r2SCAN run on NaCo3O6 (No. 12) finished: net moment = 0.00 μB per atom
r2SCAN run on La27MnIr17 (No. 1) (remark: the magnetic order is undecided) finished: net moment = 0.04 μB per atom
r2SCAN run on Ag16Hg8PtGe7O32 (No. 1) finished: net moment = 0.00 μB per atom
r2SCAN+U run on Bi2FeGaO6 (R3) finished: net moment = 0.00 μB per atom
r2SCAN+rVV10 run on Zn2BeO3 (No. 44) finished: net moment = 0.00 μB per atom
r2SCAN run on ZrNi2Zn3 (No. 44) finished: net moment = 0.00 μB per atom
r2SCAN+rVV10 run on Cu8Si (No. 139) finished: net moment = 0.00 μB per atom
r2SCAN run on Ca5Sb3 (P63/mcm) (remark: the magnetic order is undecided) finished: net moment = 0.12 μB per atom
r2SCAN+rVV10 run on KV2Te3 (No. 166) (remark: the magnetic order is undecided) finished: net moment = 0.83 μB per atom
r2SCAN run on Fe4CoGe2 (No. 166) finished: net moment = 1.59 μB per atom
r2SCAN+rVV10 run on Cd3Te2S (No. 9) finished: net moment = 0.00 μB per atom
r2SCAN+rVV10 run on Bi2AsSe2 (No. 12) finished: net moment = 0.00 μB per atom
r2SCAN run on Hf4CuN2 (No. 194) finished: net moment = 0.00 μB per atom
r2SCAN+U run on bilayer calcium ruthenate (No. 36) finished: net moment = 0.00 μB per atom
r2SCAN+rVV10 run on PbLa2Br2 (No. 164) finished: net moment = 0.00 μB per atom
r2SCAN run on Zr4Ir2N (No. 227) finished: net moment = 0.00 μB per atom
BEEF-vdW run on Ca3Pd2 (No. 148) finished: net moment = 0.00 μB per atom
r2SCAN run on NdNiGa2 (No. 65) (remark: 4f moments left out) finished: net moment = 0.00 μB per atom
r2SCAN run on DyTiSbO6 (P312) (remark: 4f moments left out) finished: net moment = 0.00 μB per atom
r2SCAN+rVV10 run on CsTl4Bi2 (No. 65) finished: net moment = 0.00 μB per atom
r2SCAN run on LiTiNbO5 (No. 62) finished: net moment = 0.00 μB per atom
r2SCAN run on Sn5Ta3O12F (No. 176) finished: net moment = 0.00 μB per atom
r2SCAN+rVV10 run on CsAuSnS3 (No. 12) finished: net moment = 0.00 μB per atom
r2SCAN+rVV10 run on LaMnSbO (No. 129) finished: net moment = 0.00 μB per atom
r2SCAN run on Heusler Ru2NbAl finished: net moment = 0.00 μB per atom
r2SCAN run on VCo47Ga16 (No. 42) finished: net moment = 1.23 μB per atom
r2SCAN run on Hf15RuSi16 (No. 8) finished: net moment = 0.00 μB per atom
r2SCAN+U run on Ba15Cu8SnO24 (C2) finished: net moment = 0.00 μB per atom
r2SCAN+U+rVV10 run on MnHAsO4·H2O (No. 4) finished: net moment = 0.00 μB per atom
r2SCAN run on Ce2Ni2Zn (Immm) finished: net moment = 0.00 μB per atom
r2SCAN+U+rVV10 run on ZnMnTeO6 (P312) finished: net moment = 0.00 μB per atom
r2SCAN run on Cu3AsTe4 (No. 31) finished: net moment = 0.00 μB per atom